First-principles data

moly disilicide (I4/mmm), solute Au atoms, element-rich limits at μi = μi(pure element) or where a vacancy formation energy reaches zero, other compounds neglected / RPBE on r2SCAN geometries (remark: the same calculation in r2SCAN missed its lab check; may not be converged with the cell's size; this route is in doubt) / equilibrium activation energy of diffusion by Mo vacancies, from its most stable site (Mo-rich): 10.94 eV / equilibrium activation energy of diffusion by Si vacancies, from its most stable site (Mo-rich): 2.28 eV / equilibrium activation energy of diffusion by Mo vacancies, from its most stable site (Si-rich): 7.64 eV / equilibrium activation energy of diffusion by Si vacancies, from its most stable site (Si-rich): 3.12 eV
dimolybdenum nitride (I4₁/amd), solute Ta atoms, element-rich limits at μi = μi(pure element) or where a vacancy formation energy reaches zero, other compounds neglected / optB86b-vdW on r2SCAN geometries (remark: the same calculation in r2SCAN missed its lab check; the host's order may not be its lowest; the perfect host can distort, which makes this less sure; this route is in doubt) / equilibrium activation energy of diffusion by Mo vacancies, from its most stable site (Mo-rich): 2.96 eV / equilibrium activation energy of diffusion by Mo vacancies, from its most stable site (N-rich): 2.70 eV
molybdenum mononitride (Pnma), solute Ni atoms, element-rich limits at μi = μi(pure element) or where a vacancy formation energy reaches zero, other compounds neglected / PBEsol on r2SCAN geometries (remark: the same calculation in r2SCAN missed its lab check; the perfect host can distort, which makes this less sure; this route is in doubt) / equilibrium activation energy of diffusion by Mo vacancies, from its most stable site (Mo-rich): 3.26 eV / equilibrium activation energy of diffusion by Mo vacancies, from its most stable site (N-rich): 2.19 eV